Computed values

## the gas-phase abstraction Rh(EtCp)(CO)2 + Cl → Rh(cyclo[C(CHCH3)CHCHCHCH])(CO)2 + HCl
PW6B95-D3(BJ)//ωB97X-D3(BJ) results
remark: the same calculation in ωB97M-V missed its lab check on transition metals' reaction enthalpies
reaction enthalpy at 298 K: -72.0 kJ/mol

## monoclinic ZrO₂, Zr-site Os, charge 0, spin 1, about C1 symmetry, nucleus: Os with 6 O at 1.92 to 2.15 Å, part of the defect and with the most spin
PBEsol on HSE06 geometries results
remark: transition-metal guests' couplings missed their lab check; much of the isotropic part may be the PAW potential's error; the PAW potential made test molecules' isotropic parts too large; the orbital term is left out, and may be large; the isotropic part lacks core polarization
isotropic ¹⁸⁹Os hyperfine coupling a: -184 MHz

## wurtzite AlN, Al-site Sr, total magnetization (μB): 3 for q = +2, 2 for q = +1, metastable minimum for q = +1
HISS results
remark: the spin is unsure; such values missed their lab check
relaxation energy (charge +2, from the geometry of charge +1): 0.90 eV
Huang Rhys factor (charge +2, from the geometry of charge +1): 19
effective phonon energy (charge +2, along the +2/+1 configuration coordinate): 40 meV
relaxation energy (charge +1, from the geometry of charge +2): 0.90 eV
Huang Rhys factor (charge +1, from the geometry of charge +2): 18
effective phonon energy (charge +1, along the +2/+1 configuration coordinate): 42 meV

## the gas-phase abstraction GeCl2 + SiCl3 → GeCl + SiCl4
PBE0-D3(BJ)//ωB97X-D3(BJ) results
remark: the same calculation in ωB97M-V missed its lab check on activation energies
activation enthalpy at 298 K (from separated reactants, doublet path): -39.4 kJ/mol

## Pr-doped, O-deficient tetragonal ZrO₂ (P42/nmc) with Pr on 18.8% of cation sites and compensating vacancies on 4.69% of O sites, zero stress, one Zr₂₆Pr₆O₆₁ special quasirandom structure (SQS)
HSE results
remark: the same calculation in r2SCAN+rVV10 missed its lab check; the tetragonal cell is distorted, and is tetragonal only on average; nearer to cubic than to tetragonal
mean static permittivity (at fixed strain): 31.1
lowest principal static permittivity (at fixed strain): 27.3
middle principal static permittivity (at fixed strain): 30.0
highest principal static permittivity (at fixed strain): 35.9

## alpha-quartz GeO₂ (P3₁21), H interstitial defect next to Ge-site Y, charge 0, atom: O with 1 Ge at 1.71 Å and 1 Y at 2.07 Å, 2.1 Å from the defect
r²SCAN results
Bader charge of O (ground state): -1.31 e
change in the Bader charge of O (from the perfect crystal): -0.05 e

## single Al adatom on Al(111) with a 3:1 Al:Ga mixed surface layer
r2SCAN+rVV10 results
remark: this method missed its lab check on metal adatoms; the added element's arrangement is assumed
adsorption energy from the free atom (negative if bound): -2.874 eV

## gas-phase reaction Sc(iPr)3 → Sc(iPr)2 + iPr
a collision-limit estimate on CCSD(T)//PBE0-D3(BJ) results
remark: not checked against measurements
log10 of an upper bound on the high-pressure rate constant in s⁻¹ (400 °C): -2.1

## Mo(acac)3* -> Mo(CH₃C(O)CC(CH₃)O)(acac)2* + H* on Mo(110), NH precoverage 6.8 per nm², 1.75 nm² cell, acac: acetylacetonate
harmonic transition-state theory on rev-vdW-DF2 results
remark: this method missed its lab check on clean surfaces' barriers; may be too fast, as any rise to the separated fragments isn't counted
log10 of the forward rate constant in s⁻¹ (200 °C): 9.9
log10 of the forward rate constant in s⁻¹ (300 °C): 10.6
log10 of the forward rate constant in s⁻¹ (400 °C): 11.1
log10 of the reaction probability per collision from the gas (300 °C, if the layer doesn't block it): 0.0

## amorphous phase of SnO₂, one triplet O2 molecule, at one cell's bottleneck, in a ring of 5 Sn and 5 O atoms, centred 1.43 Å from the nearest atom of the undisturbed glass, closest contact O to O 2.15 Å
PBE0-D3(BJ) on r2SCAN+rVV10 geometries results
remark: not checked against measurements; a learned potential made the glass; the search can miss sites where the gas takes an electron or reacts
barrier to permeation (highest point of the easiest path through the glass, relative to the free gas): 3.20 eV
barrier to diffusion (highest point of the easiest path through the glass, relative to the lowest site): 2.23 eV

## wurtzite GaN, N-site P next to Ga-site Ca, total magnetization (μB): 1 for q = +2, 0 for q = +1, metastable minimum for q = +2
DD-r2SCAN results
remark: it has rearranged away from the named sites; one charge is never the lowest (negative U); such barriers missed their lab check, and real ones can be far lower
classical capture barrier from the configuration-coordinate curves (electron capture at charge +2): 1.58 eV
classical capture barrier from the configuration-coordinate curves (hole capture at charge +1): 0.05 eV
Marcus capture barrier (hole capture at charge +1): 0.06 eV

## 4H-SiC(0001) with one Si–OH bond at every outermost Si atom, band of the bend of OH bonded to Si (7 modes per cell) at the reacting site before the step O-H* + Hf(NMe2)4 → O-Hf(NMe2)3* + HNMe2, 1.0 nm² per periodic cell
rev-vdW-DF2 results
remark: an idealized termination
harmonic wavenumber (intensity-weighted mean): 1026 cm-1